Simulation summary

Compound  Space group  Method  Remark  Highest phonon wavenumber at q = 0 (without LO–TO splitting) [cm-1]
LaFe4Al8  I4/mmm  r2SCAN meta-GGA  without LO-TO splitting  353
ZrTeS2  P21/m  r2SCAN+rVV10  without LO-TO splitting  335
monoclinic BaMo₃O₁₀  P2₁/c  r2SCAN meta-GGA  without LO-TO splitting  1000
tetragonal CrO₆SnV  P4₂nm  r2SCAN+U  without LO-TO splitting  789
triclinic F₁₂MnSb₂  P1̄  r2SCAN+U+rVV10  without LO-TO splitting  703
cubic perovskite O₃RbU  -  r2SCAN+U  without LO-TO splitting  400
orthorhombic B₂CoNb  Pnma  r2SCAN meta-GGA  without LO-TO splitting  758
monoclinic GaMoO₃  C2/c  r2SCAN+U  without LO-TO splitting  798